DFT results

Formula	Symmetry	System	Functional	Remark	Result
rhombohedral IGZO	R3m, No. 160	Ge atom occupying a Zn lattice site (GeZn), orientationally averaged, ordered configuration, 1×10²⁰ cm⁻³ defects in the +2 charge state, without scattering by free carriers	PBEsol (partly with r2SCAN force constants) + T-matrix and Boltzmann transport	the same calculation in r2SCAN missed its lab check on dopants that give free carriers; the defect's scattering is probably a little low; the real, disordered material conducts heat much less well	300 K lattice thermal conductivity with phonon MFPs boundary-limited to 20 nm 4.85 W/m·K; 300 K lattice thermal conductivity with phonon MFPs boundary-limited to 100 nm 8.28 W/m·K; 300 K lattice thermal conductivity with phonon MFPs boundary-limited to 1000 nm 13.9 W/m·K
one Sn atom on a free-standing trigonal-prismatic (1H) TaS2 monolayer lacking one S atom in the upper face and the S atom directly beneath it	-	at its landing site	rev-vdW-DF2	-	Bader effective charge of Sn, positive for electron loss 0.60 e; μ_Sn (Hirshfeld) 0.00 Bohr magnetons; total magnetisation 0 Bohr magnetons; shortest Sn–Ta distance d_min 3.14 Å
amorphous SiO2 with 4.1×10¹⁴ OH/cm²	-	MoCl5 adsorbed on a full inhibitor layer of methanesulfonic acid (bound by MeSO3H + OH* → CH3SO3* + H2O; 3.4 per nm²), less one molecule per cell,, A = 1.45 nm², P = 10 Pa	transition-state theory on r2SCAN+rVV10	not checked against measurements; one patch of a glass that a learned potential made; the slab has a lower form; with estimated vibrations	lg θeq for molecular adsorption at 400 °C, with no reactions considered -7.1
orthorhombic disilicon dinitride oxide	Cmc2_1, No. 36	P atom occupying an O lattice site (PO)	DD-RSH-CAM	this method missed its lab check on levels	0–0 transition energy for electron capture starting from charge state 0 4.07 eV; Franck–Condon shift for electron capture at charge 0 0.95 eV; ⟨ħω⟩ (e⁻ capture, initial q = 0) 75 meV; lower bound on the HR factor for electron capture at charge 0 12.6; classical electron capture barrier for charge state 0 2.56 eV; emission peak energy for radiative electron capture in charge state 0 3.12 eV
amorphous 2:1:1 indium-gallium-zinc oxide	-	In atom (bonded to 5 O; 3.26 Å from the defect) at interstitial H (charge -1; as H on metal; nearest metals Ga at 1.6 Å, Zn at 2.4 Å, In at 2.7 Å, In at 3.3 Å and In at 3.3 Å)	r²SCAN	not checked against measurements; a learned potential made the glass; usually not the lowest form at this charge; without the cell's charged background, about 0.2 eV higher per unit of positive charge; with the core hole its sign may differ	initial-state In 1s binding energy relative to the average for indium in the defect-free film -0.30 eV; ΔEB(In 1s, initial state) with respect to the same site in the defect-free cell 0.06 eV
La-substituted HfO2 in the tetragonal P42/nmc structure (6.25% of cation sites, filled layer by layer in adjacent planes normal to the polar phase's c axis) with charge-balancing vacancies on 1.56% of the O sublattice	-	Hf30La2O63 supercell, zero stress	r2SCAN+rVV10	the tetragonal cell is distorted, and is tetragonal only on average	effective coordination number of La 7.9; d_mean(La), bond length 2.457 Å; effective coordination number of Hf 6.7; d_mean(Hf), bond length 2.136 Å; effective coordination number of O 3.4; d_mean(O), bond length 2.144 Å
a-InGaZnO (In:Ga:Zn = 1:3:2) with one O atom replaced by N	-	at an O site with original bond lengths of 1.86, 1.87 and 2.19 Å (Ga–O) and 2.30 Å (In–O)	HSE	a learned potential made the glass; not checked against measurements, and a related check on crystals missed; one site in one model	incorporation energy of ½N2 into the O vacancy (initial charge 0, final charge -1, Fermi energy at the CBM, negative if exothermic) 0.04 eV; incorporation energy of ½N2 into the O vacancy (initial charge +2, final charge -1, Fermi energy at the CBM, negative if exothermic) -0.55 eV
amorphous indium-gallium oxide (3:1 In:Ga)	-	O atom (bonded to 3 In; 2.58 Å from the defect) at interstitial H (charge -1; as H on metal; nearest metals In at 1.8 Å, In at 1.9 Å, Ga at 3.1 Å, In at 3.2 Å and In at 3.4 Å)	r²SCAN	not checked against measurements; a learned potential made the glass; usually not the lowest form at this charge; includes a lasting rearrangement of the glass; without the cell's charged background, about 0.2 eV higher per unit of positive charge; with the core hole its sign may differ	initial-state O 1s binding energy relative to the average for oxygen in the defect-free film -0.57 eV; ΔEB(O 1s, initial state) with respect to the same site in the defect-free cell -0.64 eV
hydroxylated monoclinic ZrO2(-111), with 4.5 bridging OH per nm², after replacing 4.5 OH per nm² by Br	-	reaction OH(surface) + HBr(g) → Br(surface) + H2O(g), A = 1.33 nm² per surface cell	RPBE//r2SCAN+rVV10	not checked against measurements	average reaction energy from zero to this coverage -0.24 eV; mean reaction energy between 3.0 nm⁻² and this coverage 0.10 eV
amorphous In-Ga-Zn oxide (In:Ga:Zn = 1:3:6)	-	O atom (bonded to 1 Ga and 2 Zn; 3.16 Å from the defect) at an O vacancy (charge 0; the missing O was bonded to 1 Ga and 3 Zn; nearest metals Zn at 2.1 Å, Zn at 2.1 Å, Zn at 2.5 Å, Ga at 2.6 Å and Ga at 3.1 Å)	LAK on r2SCAN geometries	such values missed their lab check; a learned potential made the glass	¹⁷O quadrupolar coupling constant C_Q 5.36 MHz
Al(NMe2)3 adsorbed on amorphous HfO2 with 6.7 OH per nm²	-	coverage 0.84 per nm², reacted: AlC6H19N3 (with H from the surface, on Hf and O)	HSE06-D3//r2SCAN+rVV10	not checked against measurements; one small patch, and a learned potential made the glass; counts from the monomer, though the vapour can be largely dimers; other products may be lower	ΔE_ads, reactive, from the gas phase (exothermic < 0) -2.99 eV
gaseous Ta(OH)3	-	name: trihydroxotantalum	binary-encounter-Bethe (BEB) theory on Hartree-Fock orbitals with an ωB97M-V threshold	not checked against measurements; Hartree-Fock's electronic state may differ from DFT's	electron-impact TICS at 50 eV 9.93 Å²; electron-impact TICS at 70 eV 10.6 Å²; electron-impact TICS at 100 eV 10.4 Å²; electron-impact TICS at 200 eV 8.60 Å²; electron-impact TICS at 500 eV 5.24 Å²; electron-impact TICS at 1000 eV 3.23 Å²